Relaxed structures from a DFT study of Cd on Si's site at the 90° Shockley partial in Si (Fd-3m)

They can include metastable forms and reference structures, such as a clean host or a free molecule. Learned potentials proposed many of the starting structures, and made any amorphous part.

The defect in the dipole's cell (CdSi575, charge +2), relaxed in r2SCAN:
576
Lattice="18.8433 -18.9121 -0.0004 21.0148 18.9121 -0.0003 0 0 15.3992" pbc="T T T"
Si 16.445 -12.986 0.046
Si 23.078 -12.995 0.046
Si 18.664 -12.204 0.039
Si 25.254 -12.164 0.038
Si 11.928 -9.838 0.033
Si 14.167 -9.042 -0.001
Si 7.477 -6.65 0.05
Si 9.707 -5.783 0.046
Si 26.259 9.063 0.001
Si 28.496 9.865 0.032
Si 15.156 12.176 0.015
Si 21.754 12.214 0.033
Si 17.331 13.007 0.028
Si 23.97 12.998 0.045
Si 21.002 -16.153 0.099
Si 16.546 -15.35 0.087
Si 9.697 -3.369 0.066
Si 31.76 -2.857 0.101
Si 5.066 -2.748 0.105
Si 37.883 -0.397 0.15
Si 35.34 2.766 0.097
Si 8.649 2.892 0.128
Si 30.706 3.423 0.094
Si 4.34 3.564 0.101
Si 30.707 5.829 0.059
Si 32.945 6.676 0.051
Si 17.215 15.366 0.077
Si 23.867 15.359 0.087
Si 19.401 16.162 0.083
Si 2.475 0.401 0.185
Si 35.59 0.398 0.192
Si 4.734 -0.394 0.257
Si 9.093 0.616 0.531
Si 31.282 -0.597 0.607
Si 11.364 0.625 1.422
Si 29.029 -0.62 1.509
Si 15.752 -0.394 1.688
Si 24.655 0.411 1.736
Si 26.419 -3.599 1.822
Si 13.151 -3.47 1.822
Si 19.899 -3.54 1.831
Si 28.629 -2.911 1.806
Si 15.451 -2.74 1.818
Si 22.133 -2.737 1.826
Si 22.403 -0.386 1.773
Si 18.016 0.393 1.753
Si 18.295 2.744 1.812
Si 24.971 2.757 1.834
Si 11.779 2.907 1.782
Si 20.53 3.549 1.827
Si 13.995 3.593 1.799
Si 14.057 5.932 1.84
Si 15.291 -9.833 1.928
Si 21.941 -9.848 1.919
Si 28.52 -9.804 1.866
Si 17.522 -9.053 1.917
Si 24.138 -9.045 1.909
Si 30.738 -6.797 1.864
Si 17.556 -6.688 1.876
Si 24.158 -6.701 1.871
Si 32.913 -5.976 1.949
Si 13.085 -5.85 1.878
Si 19.788 -5.901 1.869
Si 26.363 -5.935 1.85
Si 27.266 3.501 1.85
Si 20.638 5.91 1.865
Si 27.336 5.879 1.893
Si 16.262 6.701 1.858
Si 22.87 6.701 1.877
Si 9.687 6.793 1.86
Si 16.282 9.049 1.895
Si 22.903 9.065 1.915
Si 11.905 9.8 1.866
Si 25.133 9.85 1.929
Si 18.479 9.855 1.909
Si 18.437 12.213 1.948
Si 17.684 -16.142 2.015
Si 19.887 -15.353 2.015
Si 13.086 -13.007 1.979
Si 19.778 -12.995 1.969
Si 15.313 -12.205 1.966
Si 21.979 -12.203 1.963
Si 10.814 -9.016 1.959
Si 10.828 -6.613 1.96
Si 6.32 -5.883 1.979
Si 32.846 -3.64 2.007
Si 6.245 -3.512 2.016
Si 34.978 -2.754 2.022
Si 8.468 -2.649 2.026
Si 31.951 2.672 2.037
Si 5.438 2.765 2.035
Si 34.174 3.532 2.015
Si 7.57 3.656 2.04
Si 7.507 5.987 1.969
Si 29.59 6.652 1.972
Si 29.607 9.051 1.964
Si 25.109 12.221 1.964
Si 20.637 13.004 1.961
Si 20.523 15.363 2.003
Si 22.725 16.152 2.014
Si 1.385 -0.402 2.09
Si 38.977 0.405 2.073
Si 34.6 -0.406 2.185
Si 5.808 0.42 2.202
Si 8.088 -0.313 2.389
Si 32.329 0.338 2.427
Si 12.38 -0.305 3.417
Si 28.035 0.323 3.484
Si 25.747 -0.396 3.625
Si 14.676 0.404 3.591
Si 29.647 -3.753 3.746
Si 25.419 -2.741 3.736
Si 12.027 -2.645 3.74
Si 19.085 -0.397 3.692
Si 21.337 0.412 3.703
Si 15.004 2.748 3.717
Si 17.227 3.534 3.74
Si 10.775 3.753 3.731
Si 18.635 -9.838 3.847
Si 25.224 -9.829 3.839
Si 27.422 -9.055 3.792
Si 14.167 -9.042 3.849
Si 20.85 -9.049 3.838
Si 14.197 -6.661 3.808
Si 20.882 -6.688 3.799
Si 27.423 -6.735 3.777
Si 29.643 -6.058 3.775
Si 16.45 -5.899 3.796
Si 23.096 -5.888 3.791
Si 16.553 -3.535 3.751
Si 23.199 -3.53 3.754
Si 18.813 -2.749 3.752
Si 28.398 2.668 3.76
Si 21.613 2.764 3.754
Si 23.872 3.554 3.763
Si 17.332 5.892 3.778
Si 23.974 5.917 3.802
Si 10.78 6.057 3.773
Si 13.001 6.733 3.77
Si 19.545 6.696 3.793
Si 26.225 6.687 3.82
Si 13.004 9.053 3.791
Si 19.576 9.058 3.829
Si 15.201 9.832 3.824
Si 21.791 9.849 3.843
Si 21.005 -16.152 3.945
Si 16.555 -15.345 3.935
Si 16.452 -12.983 3.895
Si 23.08 -12.994 3.894
Si 18.669 -12.2 3.888
Si 25.255 -12.163 3.886
Si 11.929 -9.84 3.882
Si 7.474 -6.645 3.902
Si 9.706 -5.782 3.896
Si 9.697 -3.368 3.917
Si 35.355 2.765 3.947
Si 30.727 3.395 3.927
Si 4.341 3.565 3.949
Si 30.716 5.81 3.901
Si 32.947 6.674 3.899
Si 26.256 9.067 3.854
Si 28.492 9.872 3.885
Si 15.169 12.169 3.865
Si 21.757 12.211 3.879
Si 17.344 13.001 3.881
Si 23.971 12.998 3.892
Si 17.24 15.356 3.933
Si 23.869 15.359 3.932
Si 19.42 16.162 3.939
Si 31.774 -2.885 3.954
Si 5.067 -2.748 3.951
Si 37.944 -0.391 4.023
Si 2.477 0.402 4.017
Si 8.648 2.892 3.978
Si 4.735 -0.394 4.096
Si 35.689 0.408 4.077
Si 31.33 -0.612 4.39
Si 9.09 0.615 4.382
Si 29.073 -0.618 5.319
Si 11.361 0.624 5.271
Si 15.753 -0.394 5.544
Si 28.646 -2.902 5.645
Si 22.425 -0.384 5.619
Si 18.017 0.395 5.613
Si 24.687 0.409 5.575
Si 11.778 2.905 5.631
Si 13.993 3.591 5.649
Si 28.52 -9.804 5.714
Si 30.74 -6.793 5.707
Si 17.559 -6.686 5.725
Si 24.163 -6.695 5.719
Si 19.791 -5.898 5.718
Si 26.369 -5.927 5.696
Si 13.085 -5.849 5.728
Si 26.432 -3.589 5.663
Si 13.151 -3.469 5.674
Si 19.901 -3.537 5.68
Si 15.451 -2.739 5.67
Si 22.136 -2.733 5.674
Si 18.293 2.746 5.667
Si 24.98 2.755 5.681
Si 27.279 3.492 5.692
Si 20.529 3.55 5.684
Si 14.057 5.93 5.691
Si 20.637 5.911 5.719
Si 27.342 5.872 5.738
Si 16.265 6.692 5.706
Si 22.869 6.701 5.732
Si 9.686 6.793 5.708
Si 16.289 9.036 5.739
Si 11.905 9.803 5.712
Si 13.091 -13.007 5.827
Si 19.785 -12.989 5.818
Si 15.318 -12.203 5.813
Si 21.985 -12.199 5.812
Si 15.293 -9.831 5.777
Si 21.945 -9.843 5.768
Si 17.524 -9.051 5.766
Si 10.814 -9.016 5.807
Si 24.142 -9.039 5.758
Si 10.828 -6.613 5.809
Si 32.921 -5.99 5.796
Si 6.317 -5.88 5.831
Si 7.506 5.987 5.818
Si 29.596 6.647 5.81
Si 29.609 9.049 5.808
Si 22.901 9.066 5.768
Si 18.483 9.848 5.758
Si 25.131 9.852 5.783
Si 18.448 12.205 5.796
Si 25.106 12.223 5.816
Si 20.646 12.999 5.81
Si 17.699 -16.136 5.863
Si 19.898 -15.347 5.863
Si 32.864 -3.657 5.856
Si 6.242 -3.51 5.867
Si 34.992 -2.758 5.867
Si 8.465 -2.648 5.877
Si 1.428 -0.4 5.942
Si 39.048 0.418 5.924
Si 31.963 2.661 5.878
Si 5.435 2.765 5.886
Si 34.183 3.532 5.861
Si 7.567 3.656 5.889
Si 20.539 15.356 5.853
Si 22.738 16.15 5.866
Si 34.632 -0.408 6.027
Si 5.796 0.418 6.052
Si 8.08 -0.313 6.239
Si 32.352 0.321 6.224
Si 12.376 -0.305 7.267
Si 28.08 0.319 7.323
Si 14.671 0.405 7.441
Si 19.105 -0.397 7.545
Si 25.783 -0.396 7.468
Si 27.423 -9.053 7.64
Si 20.885 -6.685 7.647
Si 27.426 -6.732 7.622
Si 29.647 -6.054 7.62
Si 16.454 -5.897 7.646
Si 23.099 -5.885 7.638
Si 29.657 -3.748 7.587
Si 16.557 -3.533 7.602
Si 23.206 -3.527 7.6
Si 18.819 -2.748 7.603
Si 25.427 -2.738 7.579
Si 12.025 -2.645 7.59
Si 21.368 0.408 7.559
Si 15.002 2.749 7.568
Si 28.413 2.667 7.606
Si 21.623 2.762 7.606
Si 17.224 3.538 7.593
Si 23.884 3.546 7.615
Si 10.773 3.752 7.58
Si 17.329 5.897 7.633
Si 10.779 6.056 7.622
Si 12.998 6.734 7.619
Si 19.543 6.699 7.646
Si 13.002 9.056 7.639
Si 16.459 -12.976 7.742
Si 23.08 -12.994 7.744
Si 18.675 -12.196 7.737
Si 25.255 -12.162 7.736
Si 11.931 -9.836 7.73
Si 18.639 -9.834 7.696
Si 25.224 -9.828 7.687
Si 14.17 -9.04 7.697
Si 20.854 -9.046 7.687
Si 14.199 -6.659 7.657
Si 7.474 -6.647 7.75
Si 9.706 -5.782 7.745
Si 30.721 5.819 7.742
Si 23.979 5.912 7.653
Si 26.232 6.68 7.668
Si 32.954 6.679 7.746
Si 19.574 9.06 7.683
Si 26.258 9.062 7.703
Si 15.207 9.809 7.667
Si 21.789 9.851 7.697
Si 28.494 9.869 7.732
Si 15.183 12.138 7.7
Si 21.755 12.213 7.735
Si 17.351 12.992 7.725
Si 23.97 13 7.747
Si 21.003 -16.152 7.8
Si 16.568 -15.337 7.781
Si 9.695 -3.368 7.766
Si 31.792 -2.896 7.79
Si 5.067 -2.747 7.806
Si 37.996 -0.391 7.848
Si 35.374 2.771 7.789
Si 8.646 2.892 7.827
Si 30.737 3.409 7.758
Si 4.341 3.565 7.801
Si 17.252 15.346 7.775
Si 23.868 15.36 7.789
Si 19.431 16.157 7.783
Si 2.476 0.402 7.888
Si 35.771 0.422 7.879
Si 4.734 -0.393 7.958
Si 31.388 -0.615 8.213
Si 9.086 0.615 8.231
Si 11.358 0.625 9.121
Si 29.137 -0.628 9.159
Si 15.751 -0.394 9.39
Si 24.748 0.399 9.439
Si 26.369 -5.929 9.542
Si 26.435 -3.59 9.505
Si 13.151 -3.469 9.523
Si 19.911 -3.535 9.531
Si 28.648 -2.903 9.488
Si 15.451 -2.739 9.519
Si 22.15 -2.733 9.525
Si 22.463 -0.387 9.48
Si 18.015 0.395 9.456
Si 18.294 2.746 9.515
Si 24.998 2.751 9.536
Si 11.776 2.907 9.481
Si 27.297 3.483 9.544
Si 13.991 3.593 9.499
Si 20.53 3.55 9.53
Si 14.055 5.933 9.541
Si 15.298 -9.823 9.627
Si 21.944 -9.845 9.617
Si 28.517 -9.804 9.563
Si 17.529 -9.047 9.616
Si 24.141 -9.041 9.607
Si 30.733 -6.787 9.559
Si 17.563 -6.682 9.575
Si 24.163 -6.696 9.567
Si 32.935 -6.032 9.624
Si 19.796 -5.896 9.568
Si 13.085 -5.849 9.577
Si 20.638 5.912 9.567
Si 27.349 5.867 9.589
Si 16.262 6.701 9.562
Si 22.87 6.701 9.579
Si 9.686 6.792 9.558
Si 16.283 9.048 9.601
Si 22.903 9.066 9.617
Si 11.902 9.806 9.562
Si 18.48 9.853 9.613
Si 25.133 9.851 9.631
Si 17.688 -16.14 9.719
Si 19.891 -15.351 9.717
Si 13.103 -12.99 9.674
Si 19.781 -12.992 9.67
Si 15.328 -12.193 9.662
Si 21.982 -12.201 9.663
Si 10.816 -9.015 9.655
Si 10.828 -6.612 9.658
Si 6.319 -5.882 9.681
Si 32.882 -3.712 9.67
Si 6.244 -3.512 9.719
Si 34.996 -2.767 9.698
Si 8.466 -2.648 9.728
Si 31.994 2.697 9.693
Si 5.436 2.765 9.737
Si 34.206 3.553 9.702
Si 7.568 3.656 9.74
Si 7.505 5.986 9.668
Si 29.6 6.649 9.655
Si 29.611 9.049 9.656
Si 18.44 12.21 9.654
Si 25.108 12.222 9.666
Si 20.64 13.003 9.665
Si 20.529 15.362 9.711
Si 22.73 16.152 9.721
Si 1.402 -0.399 9.809
Si 34.738 -0.401 9.803
Si 39.005 0.409 9.802
Si 5.803 0.419 9.907
Si 32.546 0.392 9.921
Si 8.084 -0.313 10.092
Si 12.377 -0.305 11.115
Si 28.206 0.305 11.216
Si 25.848 -0.419 11.346
Si 14.672 0.405 11.289
Si 29.62 -3.766 11.44
Si 16.557 -3.533 11.449
Si 25.447 -2.753 11.437
Si 18.819 -2.748 11.449
Si 12.026 -2.645 11.439
Si 19.098 -0.396 11.386
Si 21.357 0.409 11.392
Si 15.002 2.749 11.416
Si 17.225 3.537 11.441
Si 10.774 3.755 11.431
Si 18.635 -9.838 11.547
Si 25.215 -9.837 11.538
Si 27.414 -9.067 11.49
Si 14.172 -9.038 11.547
Si 20.852 -9.049 11.538
Si 27.405 -6.751 11.473
Si 14.2 -6.658 11.507
Si 20.886 -6.688 11.497
Si 29.619 -6.069 11.473
Si 16.454 -5.897 11.495
Si 23.103 -5.889 11.489
Si 23.215 -3.53 11.453
Si 31.764 -2.995 11.545
Si 28.441 2.669 11.463
Si 21.622 2.762 11.451
Si 23.884 3.549 11.458
Si 17.33 5.896 11.483
Si 23.979 5.913 11.499
Si 10.778 6.059 11.473
Si 12.999 6.737 11.469
Si 19.544 6.699 11.495
Si 26.232 6.681 11.513
Si 12.999 9.06 11.489
Si 19.574 9.06 11.534
Si 15.198 9.833 11.531
Si 21.789 9.851 11.545
Si 16.551 -15.348 11.637
Si 16.45 -12.984 11.596
Si 23.076 -12.998 11.595
Si 18.668 -12.202 11.589
Si 25.251 -12.168 11.587
Si 11.933 -9.832 11.579
Si 7.476 -6.649 11.6
Si 9.707 -5.783 11.596
Si 9.696 -3.369 11.616
Si 35.345 2.767 11.648
Si 30.758 3.416 11.596
Si 30.728 5.826 11.586
Si 32.956 6.686 11.593
Si 26.259 9.063 11.551
Si 28.496 9.866 11.582
Si 15.162 12.173 11.576
Si 21.755 12.213 11.585
Si 17.338 13.004 11.583
Si 23.97 12.999 11.596
Si 17.227 15.362 11.631
Si 23.867 15.36 11.639
Si 19.41 16.163 11.642
Si 21.001 -16.154 11.651
Si 5.067 -2.748 11.656
Si 37.922 -0.391 11.739
Si 2.475 0.4 11.74
Si 8.647 2.893 11.678
Si 4.339 3.562 11.651
Si 4.734 -0.394 11.808
Si 35.653 0.404 11.788
Cd 31.271 -0.53 11.885
Si 9.09 0.616 12.081
Si 11.361 0.626 12.971
Si 29.018 -0.64 13.227
Si 15.752 -0.394 13.237
Si 22.438 -0.387 13.308
Si 18.015 0.395 13.302
Si 24.711 0.403 13.26
Si 11.779 2.907 13.331
Si 13.993 3.594 13.348
Si 28.515 -9.804 13.414
Si 30.723 -6.79 13.406
Si 17.559 -6.686 13.425
Si 24.154 -6.707 13.422
Si 19.793 -5.9 13.417
Si 26.36 -5.948 13.4
Si 13.086 -5.85 13.427
Si 26.423 -3.615 13.375
Si 13.151 -3.47 13.372
Si 19.906 -3.538 13.378
Si 28.637 -2.934 13.37
Si 15.452 -2.739 13.368
Si 22.144 -2.736 13.371
Si 18.294 2.746 13.363
Si 24.991 2.751 13.376
Si 27.289 3.491 13.384
Si 20.53 3.55 13.377
Si 14.056 5.934 13.39
Si 20.638 5.911 13.416
Si 27.346 5.871 13.434
Si 16.262 6.701 13.41
Si 22.87 6.702 13.427
Si 9.685 6.793 13.409
Si 16.283 9.048 13.45
Si 11.9 9.804 13.413
Si 13.084 -12.997 13.526
Si 19.778 -12.995 13.52
Si 15.314 -12.203 13.515
Si 21.979 -12.205 13.513
Si 21.939 -9.85 13.469
Si 15.292 -9.83 13.477
Si 17.524 -9.052 13.467
Si 10.816 -9.016 13.507
Si 24.136 -9.05 13.459
Si 10.828 -6.614 13.509
Si 32.896 -5.968 13.498
Si 6.32 -5.883 13.53
Si 32.807 -3.621 13.534
Si 7.505 5.986 13.519
Si 29.601 6.643 13.506
Si 29.612 9.045 13.507
Si 22.903 9.066 13.466
Si 18.479 9.855 13.461
Si 25.133 9.85 13.479
Si 18.437 12.214 13.502
Si 25.108 12.222 13.515
Si 20.638 13.003 13.513
Si 17.685 -16.141 13.57
Si 19.888 -15.353 13.566
Si 6.244 -3.512 13.568
Si 34.947 -2.753 13.556
Si 8.467 -2.648 13.577
Si 39.003 0.41 13.65
Si 31.932 2.739 13.597
Si 5.437 2.765 13.587
Si 34.179 3.542 13.565
Si 7.569 3.655 13.59
Si 20.525 15.361 13.558
Si 22.727 16.151 13.57
Si 1.4 -0.402 13.657
Si 34.461 -0.42 13.68
Si 5.803 0.419 13.756
Si 8.085 -0.313 13.941
Si 32.161 0.442 14.069
Si 12.378 -0.305 14.964
Si 27.975 0.341 15.094
Si 14.673 0.405 15.138
Si 19.095 -0.398 15.232
Si 25.709 -0.408 15.198
Si 21.354 0.409 15.238
Si 27.421 -9.057 15.344
Si 20.879 -6.692 15.349
Si 27.421 -6.737 15.33
Si 29.643 -6.065 15.332
Si 16.452 -5.899 15.344
Si 23.093 -5.894 15.341
Si 29.646 -3.762 15.314
Si 16.556 -3.534 15.299
Si 23.195 -3.537 15.304
Si 25.416 -2.756 15.288
Si 18.818 -2.75 15.298
Si 12.027 -2.645 15.289
Si 15.003 2.749 15.266
Si 28.385 2.682 15.321
Si 21.62 2.762 15.299
Si 17.225 3.537 15.29
Si 23.881 3.549 15.304
Si 10.775 3.754 15.281
Si 17.33 5.896 15.331
Si 23.979 5.913 15.347
Si 10.779 6.058 15.323
Si 13 6.735 15.318
Si 19.544 6.699 15.343
Si 12.999 9.057 15.339
Si 18.632 -9.841 15.397
Si 25.222 -9.831 15.39
Si 20.848 -9.053 15.388
Si 14.198 -6.661 15.357
Si 26.231 6.682 15.363
Si 19.574 9.06 15.381
Si 15.195 9.835 15.374
Si 21.789 9.851 15.394
